First-principles data

Ca2FeO3Cl in P4/nmm, (102) surface, ending in O over Fe, Ca, O and O, from the bulk band edges by HSE06 → electron affinity 1.53 eV